DFT results

With r²SCAN, we obtain for the 193Ir Mössbauer parameters of intermetallic BaRhIrCu (R3m) a quadrupole splitting (Ir) of 2.98 mm/s, a field gradient Vzz (Ir) of 19.3 ×10²¹ V/m² and a field gradient's asymmetry (Ir) of 0.00.
With r²SCAN+rVV10, we obtain for the cesium lithium osmium chloride CsLiOsCl6 (P312) a field gradient Vzz (Li) of 0.018 ×10²¹ V/m².
Calculations on intermetallic CaAuZnGa2 (Imm2) with r²SCAN yield a quadrupole coupling size (Au) of 164 MHz and a highest NQR line (Au) of 89.7 MHz.
With r²SCAN, we obtain for amorphous Ni48B29P23 (remark: a learned potential made the glass) a mean coordination of 8.930 and a mean bond length of 2.267 Å.